DFT results

r2SCAN meta-GGA predicts that orthorhombic ScAg5Zn2 in Amm2 has a mean Bader effective charge Q_B of Sc of 1.55 e, a mean Bader effective charge Q_B of Ag of -0.32 e and a mean Bader effective charge Q_B of Zn of 0.03 e.
r2SCAN meta-GGA predicts that hexagonal BaAu6Sb4 in P-6 has a mean Bader effective charge Q_B of Ba of 1.39 e, a mean Bader effective charge Q_B of Au of -0.50 e and a mean Bader effective charge Q_B of Sb of 0.40 e.
r2SCAN meta-GGA gives hexagonal MnPtSi in P-6m2 a mean Bader effective charge Q_B of Mn of 0.95 e, a mean Bader effective charge Q_B of Pt of -1.62 e and a mean Bader effective charge Q_B of Si of 0.67 e.
r2SCAN meta-GGA predicts that tetragonal NbNi6Al in P4/mmm has a mean Bader effective charge Q_B of Nb of 1.29 e, a mean Bader effective charge Q_B of Ni of -0.54 e and a mean Bader effective charge Q_B of Al of 1.97 e.
r2SCAN+rVV10 gives Na3RuBr7 in Cm a mean Bader effective charge Q_B of Na of 0.88 e, a mean Bader effective charge Q_B of Ru of 1.11 e and a mean Bader effective charge Q_B of Br of -0.53 e.
r2SCAN+U gives La7Mo7O30 in R-3 a mean Bader effective charge Q_B of La of 2.25 e, a mean Bader effective charge Q_B of Mo of 2.74 e and a mean Bader effective charge Q_B of O of -1.16 e.
r2SCAN+rVV10 gives triclinic C9H9Cl3 in P-1 a mean Bader effective charge Q_B of C of 0.04 e, a mean Bader effective charge Q_B of H of 0.05 e and a mean Bader effective charge Q_B of Cl of -0.25 e.
r2SCAN meta-GGA gives trigonal RaAl2Si2O8 in P-3 a mean Bader effective charge Q_B of Ra of 1.74 e, a mean Bader effective charge Q_B of Al of 2.58 e, a mean Bader effective charge Q_B of Si of 3.34 e and a mean Bader effective charge Q_B of O of -1.70 e.